Q: What does PET-MAD-S 1.6 (machine-learned potential) give for an indium dopant on an aluminum site (InAl) in β-Mn-type Mo3Al2C (1-in-8 replacement)?
A: The substitution energy is 1.55 eV.

Q: What does HSE give for the (100) surface of HgZn2S3 (space group Imm2) (5.8 Å film)?
A: The theoretical energy gap is 2.80 eV.

Task: estimate the PET-MAD-S 1.6 (machine-learned potential) result for the Rh-Pd-Zn-Ga compound RhPdZnGa (space group F-43m, #216).
Answer: longitudinal sound speed in the polycrystalline material 4.759 km s⁻¹, polycrystalline transverse sound velocity 2.227 km s⁻¹ and Debye temperature from elastic wave velocities 312.0 K

Q: What does r²SCAN give for the (110) face of La-Zn-In compound La3ZnIn2 (space group P4/mmm, #123) (slab thickness = 10.6 Å)?
A: The surface formation energy is 0.80 J m-2.